Computed values

DFT (r2SCAN) gives Fe2Co3Ge [P-3m1, trigonal] a volumetric mass density of 8.64 g/cm3, a formation energy with respect to competing phases of 2 meV/atom, a cohesive energy (E_coh) of 4.77 eV per atom and an electronic density of states at the Fermi level N(E_F) of 0.20 per eV per atom.

r2SCAN+rVV10 predicts that UTiNb2O10 [Fddd, orthorhombic] has a volumetric mass density of 5.60 g/cm3, a formation energy with respect to competing phases of 5 meV/atom and a cohesive energy (E_coh) of 6.90 eV per atom.

r2SCAN+rVV10 gives Cu(C5H3O2N2)(N3) [C2/c, monoclinic] a volumetric mass density of 2.17 g/cm3, a formation energy with respect to competing phases of 315 meV/atom and a cohesive energy (E_coh) of 5.05 eV per atom.

DFT (r2SCAN) gives Hf2Zr2O [P4/mmm, tetragonal] a volumetric mass density of 9.98 g/cm3, a formation energy with respect to competing phases of 55 meV/atom, a cohesive energy (E_coh) of 6.55 eV per atom and an electronic density of states at the Fermi level N(E_F) of 0.67 per eV per atom.

DFT (r2SCAN) predicts that Ta36Al12BC12 [P1, triclinic] (no spin) has a volumetric mass density of 12.94 g/cm3, a cohesive energy (E_coh) of 7.50 eV per atom and an electronic density of states at the Fermi level N(E_F) of 0.31 per eV per atom.

DFT (r2SCAN) gives magnesium selenate (MgSeO4) [Pnma, orthorhombic] a volumetric mass density of 3.74 g/cm3, a formation energy with respect to competing phases of -63 meV/atom and a cohesive energy (E_coh) of 4.15 eV per atom.

DFT (r2SCAN) gives Li2Zn2W2O9 [P-3c1, trigonal] a volumetric mass density of 6.73 g/cm3, a formation energy with respect to competing phases of 30 meV/atom and a cohesive energy (E_coh) of 5.33 eV per atom.

DFT (PBEsol) gives ScNb2Al4 [I4/mmm] a volumetric mass density of 4.58 g/cm3, a formation energy with respect to competing phases of 22 meV/atom and an electronic density of states at the Fermi level N(E_F) of 0.44 per eV per atom.

DFT (r2SCAN) predicts that MAX-phase Cr2GaN has a volumetric mass density of 6.70 g/cm3, a formation energy with respect to competing phases of 33 meV/atom, a cohesive energy (E_coh) of 4.11 eV per atom and an electronic density of states at the Fermi level N(E_F) of 0.48 per eV per atom. Measurements on Cr2GaN (P63/mmc) find a density of 6.82 g/cm³ (hexagonal, calculated from lattice parameters).

DFT (r2SCAN) gives Sr3Au3Al2 [Cmcm, orthorhombic] a volumetric mass density of 7.31 g/cm3, a formation energy with respect to competing phases of 32 meV/atom, a cohesive energy (E_coh) of 3.54 eV per atom and an electronic density of states at the Fermi level N(E_F) of 0.45 per eV per atom.

DFT (r2SCAN) predicts that Zr30(CN2)N34 [Cm, monoclinic] (no spin) has a volumetric mass density of 6.33 g/cm3, a cohesive energy (E_coh) of 6.97 eV per atom and an electronic density of states at the Fermi level N(E_F) of 0.238 per eV per atom.

HSE06+D3 gives PrTeI [Pmmn] a volumetric mass density of 5.56 g/cm3 and a formation energy with respect to competing phases of 120 meV/atom.

DFT (r2SCAN) gives Fe8Zn [I4/mmm] a volumetric mass density of 7.92 g/cm3, a formation energy with respect to competing phases of 14 meV/atom, a cohesive energy (E_coh) of 4.30 eV per atom and an electronic density of states at the Fermi level N(E_F) of 0.60 per eV per atom.

r2SCAN+rVV10 gives MgSc2Te4 [Fd-3m, cubic] a volumetric mass density of 4.74 g/cm3, a formation energy with respect to competing phases of 8 meV/atom and a cohesive energy (E_coh) of 4.21 eV per atom.

r2SCAN+rVV10 gives arsenic triacetate (C6H9AsO6) [R3c, rhombohedral] a volumetric mass density of 1.91 g/cm3, a formation energy with respect to competing phases of 145 meV/atom and a cohesive energy (E_coh) of 4.63 eV per atom.

DFT (r2SCAN) predicts that GeSiO4 [P3121, trigonal] has a volumetric mass density of 3.49 g/cm3 and a formation energy with respect to competing phases of 42 meV/atom.

DFT (r2SCAN) predicts that TaMo3B2C2 [Amm2] has a volumetric mass density of 10.14 g/cm3, a formation energy with respect to competing phases of 34 meV/atom, a cohesive energy (E_coh) of 7.00 eV per atom and an electronic density of states at the Fermi level N(E_F) of 0.25 per eV per atom.

r2SCAN+rVV10 predicts that Li3BaAg [P21/m, monoclinic] has a volumetric mass density of 3.24 g/cm3, a formation energy with respect to competing phases of 51 meV/atom, a cohesive energy (E_coh) of 2.10 eV per atom and an electronic density of states at the Fermi level N(E_F) of 0.56 per eV per atom.

r2SCAN+rVV10 predicts that Cr2NbO8 [C2/m, monoclinic] has a volumetric mass density of 3.61 g/cm3, a formation energy with respect to competing phases of 52 meV/atom, a cohesive energy (E_coh) of 5.48 eV per atom and an electronic density of states at the Fermi level N(E_F) of 0.18 per eV per atom.

r2SCAN+rVV10 predicts that LiIn2AsSe2 [I-4m2, tetragonal] has a volumetric mass density of 4.89 g/cm3, a formation energy with respect to competing phases of 8 meV/atom and a cohesive energy (E_coh) of 3.36 eV per atom.

DFT (r2SCAN) gives CuHg2GaTe4 [I-4] a volumetric mass density of 6.98 g/cm3, a formation energy with respect to competing phases of 2 meV/atom and a cohesive energy (E_coh) of 2.36 eV per atom.

DFT (r2SCAN) gives sodium orthotitanate (Na4TiO4) [P-1, triclinic] a volumetric mass density of 2.72 g/cm3, a formation energy with respect to competing phases of -63 meV/atom and a cohesive energy (E_coh) of 4.58 eV per atom.

DFT (r2SCAN) predicts that LaLuO3 [Pnma] has a volumetric mass density of 8.21 g/cm3, a formation energy with respect to competing phases of -12 meV/atom and a cohesive energy (E_coh) of 7.14 eV per atom.

DFT (r2SCAN) gives Sc3ZnGa2 [P-3m1, trigonal] a volumetric mass density of 5.08 g/cm3, a formation energy with respect to competing phases of 22 meV/atom, a cohesive energy (E_coh) of 3.79 eV per atom and an electronic density of states at the Fermi level N(E_F) of 0.52 per eV per atom.

DFT (r2SCAN) predicts that Os5ZnSi4 [P4/mmm, tetragonal] has a volumetric mass density of 14.58 g/cm3, a formation energy with respect to competing phases of 60 meV/atom, a cohesive energy (E_coh) of 6.32 eV per atom and an electronic density of states at the Fermi level N(E_F) of 0.38 per eV per atom.

DFT (r2SCAN) predicts that Ag2HgGeTe4 [I-4] has a volumetric mass density of 6.42 g/cm3, a formation energy with respect to competing phases of -10 meV/atom and a cohesive energy (E_coh) of 2.52 eV per atom.

DFT (r2SCAN) predicts that LiMgF3 [R3c, rhombohedral] has a volumetric mass density of 2.97 g/cm3, a formation energy with respect to competing phases of 13 meV/atom and a cohesive energy (E_coh) of 4.74 eV per atom.

DFT (r2SCAN) predicts that Y2CuGeBi [P63/mmc, hexagonal] has a volumetric mass density of 7.29 g/cm3, a formation energy with respect to competing phases of 25 meV/atom, a cohesive energy (E_coh) of 4.55 eV per atom and an electronic density of states at the Fermi level N(E_F) of 0.21 per eV per atom.

DFT (r2SCAN) gives Fe2Co3Si [P-3m1, trigonal] a volumetric mass density of 7.88 g/cm3, a formation energy with respect to competing phases of 7 meV/atom, a cohesive energy (E_coh) of 5.04 eV per atom and an electronic density of states at the Fermi level N(E_F) of 0.23 per eV per atom.

r2SCAN+rVV10 predicts that BST50 (BaSrTi2O6) [P4/mmm, tetragonal] has a volumetric mass density of 5.66 g/cm3, a formation energy with respect to competing phases of 4 meV/atom and a cohesive energy (E_coh) of 6.61 eV per atom.

DFT (r2SCAN) gives Al48Ge11SiO96 [C2/m] a volumetric mass density of 3.95 g/cm3, a formation energy with respect to competing phases of 20 meV/atom and a cohesive energy (E_coh) of 6.13 eV per atom.

r2SCAN+rVV10 predicts that AgNb2Se4 [P3m1, trigonal] has a volumetric mass density of 6.79 g/cm3, a formation energy with respect to competing phases of 38 meV/atom, a cohesive energy (E_coh) of 4.76 eV per atom and an electronic density of states at the Fermi level N(E_F) of 0.50 per eV per atom.